A substitutional N impurity at the Se site (next to 2 Cu and 2 Ge) in orthorhombic Cu2GeSe3 (1 in 15) was studied in r2SCAN, where its density of states within about 0.4 eV of the Fermi energy equals 0.265 states/eV per atom. FePt2Pd2Ni3 (P2/m, #10) was studied in optB86b-vdW (remark: doubtful: it includes the strain energy of another functional's geometry), where its formation energy equals -0.03 eV atom⁻¹. Within BEEF-vdW, a substitutional Ga impurity at the Ge site in stannite Cu2ZnGeS4 (1 in 5) is found to have a substitution energy E_sub of -0.80 eV. A substitutional N impurity at the C site in LiCO2 (P21/c, #14) (1 in 8) was studied in r2SCAN, where its M_tot per cell equals 1 μ_B and its largest atomic spin magnetic moment equals 0.211 μ_B. ordered In0.875Ga0.125P (Fmm2, #42) was studied in AM05, where its calculated maximum gap around the Fermi energy equals 0.614 eV and its calculated gap between the highest occupied and lowest unoccupied levels equals 0.614 eV. A substitutional Ta impurity at the vanadium site in VRh3 (Pm-3m, #221) (1 in 8) was studied in AM05 (remark: doubtful: it includes the strain energy of another functional's geometry), where its substitution energy E_sub equals -0.76 eV. Y5SbBi4 (Immm, #71) was studied in SG4 (remark: doubtful: it includes the strain energy of another functional's geometry), where its formation energy equals -0.98 eV atom⁻¹. TaAs2(001) (I4/mmm, #139) (8.5 Å film) was studied in r2SCAN, where its work function φ equals 4.92 eV. Within BEEF-vdW, NiAuSn4(101) (P4/mmm, #123) (11.2 Å film) (remark: doubtful: it includes the strain energy of another functional's geometry) is found to have a surface energy per unit area of 0.38 J/m^2. Within PBEsol, NaAg2Cl3 (I4/mmm, #139) is found to have a bulk elastic modulus of 46 GPa. Cd substituting for Ag (site 1 of 2) in TiAg3Zn12 (P4/mmm) (1 in 6) was studied in PBEsol, where its substitution energy E_sub equals 0.56 eV. A substitutional Ru impurity at the Fe site (next to 3 Fe and 5 Si) in Fe11Si5 (Pm-3m, #221) (1 in 22) was studied in PBEsol, where its substitution energy E_sub equals 0.20 eV. Within PBEsol, V4ZnGeC2 (P-6m2) is found to have a density of states within about 0.4 eV of the Fermi energy of 0.640 states/eV per atom. Within r2SCAN, WRu2Al(110) (Fm-3m, #225) (10.7 Å film) is found to have a calculated band gap of 0.00 eV. TiAl2 (P2/m) was studied in r2SCAN, where its density of states within about 0.4 eV of the Fermi energy equals 0.435 states/eV per atom. Within r2SCAN, a neutral Cd interstitial in Cd3Se2Te (I-4m2) (30-atom cell, from the pure elements) is found to have an E_form of 2.25 eV. Ga3Bi(10-10) (P63/mmc, #194) (17.1 Å film) was studied in PBEsol, where its work function φ equals 4.10 eV. Within r2SCAN, a neutral B vacancy (site 2 of 4) in GaB2P3 (P3m1) (48-atom cell) is found to have a calculated gap between the highest occupied and lowest unoccupied levels of 0.000 eV. Hf2ZrCN2(100) (Immm, #71) (9.7 Å film) was studied in optPBE-vdW, where its work function φ equals 3.42 eV. Within LDA, a substitutional Ge impurity at the Al site (3-fold site) in YAl3C3 (P63/mmc, #194) (1 in 24) is found to have a calculated gap between the highest occupied and lowest unoccupied levels of 0.000 eV. Within optPBE-vdW, the (001) surface of MgRh4Ge6 (I-42m) (13.6 Å film) is found to have a work function φ of 5.03 eV. MgYAuAg(110) (F-43m, #216) (9.7 Å film) was studied in HSE06 (remark: doubtful: it includes the strain energy of another functional's geometry), where its surface energy per unit area equals 1.00 J/m^2. Within B3LYP, a substitutional S impurity at the Te site (3-fold site) in Sb4Te3 (R-3m, #166) (3.7% S) (remark: doubtful) is found to have a calculated maximum gap around the Fermi energy of 0.654 eV and a calculated gap between the highest occupied and lowest unoccupied levels of 0.654 eV. Within vdW-DF3-opt2, Ti2VMo5 (I4/mmm, #139) is found to have a density of states within about 0.4 eV of the Fermi energy of 1.036 states/eV per atom.